Computed values

InGaZnO₄ in the amorphous phase, Zn atom (bonded to 4 O; 3.30 Å from the defect) at an O vacancy holding one H (charge +1; as H on metal; the missing O was bonded to 2 In, 1 Ga and 1 Zn; nearest metals Ga at 1.7 Å, In at 2.4 Å, Zn at 2.6 Å, In at 2.8 Å and Zn at 3.2 Å) / r²SCAN (remark: such values missed their lab check; a learned potential made the glass) / quadrupole coupling C_Q of ⁶⁷Zn: 18.6 MHz / field-gradient asymmetry η: 0.19
amorphous SiO₂ with 4.1 OH/nm², band of the antisymmetric C-H stretch of CH3 bonded to C (2 modes per cell) at the reacting site after the step O-H* + Si(nPr)(OMe)3 → O-Si(nPr)(OMe)2* + MeOH, 1.5 nm² surface cell / PBEsol (remark: one small patch, and a learned potential made the glass; the product may have lower forms) / mean length of the stretching bonds: 1.104 Å
polar orthorhombic (Pca21) HfO₂, epitaxially strained to the (111) plane of the polar phase at 0% biaxial strain, in its own lowest-energy orientation / r2SCAN+rVV10 / volume per cation site: 33.10 Å³ / mean in-plane stress (positive if tensile): 0.0 GPa
clean Ru(0001) surface, Si atom (in C2H6ClSi; bonded to 2 C and Cl, and to 2 Ru of the surface) of reacted SiMe2Cl2 (split into C2H6ClSi (on Ru) and Cl (on Ru)), adsorbate coverage of 0.99 per nm² / RPBE ΔSCF on r2SCAN+rVV10 geometries (remark: not checked against measurements; other products may be lower) / core-level Si 2p3/2 binding-energy shift (relative to Si bonded to 2 C and 2 Cl in gaseous SiMe2Cl2, after adding the adsorbate-free surface's work function): -2.87 eV